We ran r²SCAN on ZrTiGe2 (R-3m) and found that its volume is 18.9 Å³/atom.